{"formula": "SnSb₃Te₆", "case": "point defect I_Te (site 3 of 6) in a sheet, 1/12 substitution", "xc": "HSE06 hybrid DFT", "remark": "doubtful", "near-Fermi-level density of states (DOS, window half-width ≈ 0.4 eV) [states/eV per atom]": 0.292}
{"formula": "HfTiV₂Ge₂", "sg": "I4mm", "xc": "DFT-LDA", "near-Fermi-level density of states (DOS, window half-width ≈ 0.4 eV) [states/eV per atom]": 0.643}
{"formula": "MgAu₅Ag₂", "sg": "C2/m", "case": "point defect Zn_Mg, 1/4 substitution", "xc": "r2SCAN meta-GGA", "near-Fermi-level density of states (DOS, window half-width ≈ 0.4 eV) [states/eV per atom]": 0.270}
{"formula": "Zr₄Co₇Ge₆", "sg": "Im3̄m", "case": "neutral point defect Vac_Co (4-fold site), 34-atom simulation cell", "xc": "DFT-LDA", "near-Fermi-level density of states (DOS, window half-width ≈ 0.4 eV) [states/eV per atom]": 0.609}